First-principles data

hybrid DFT (HSE06) run on Pb2ZrTiO6 (space group P4mm) finished: theoretical E_gap = 3.76 eV